* GaHf2N (R3m), at a pressure of 2.5 GPa: GGA-PBEsol resistivity at 300 K 21.0 μΩ cm
* Ti2ReB2 (P4/mbm): GGA-PBEsol resistivity at 300 K 9.8 μΩ cm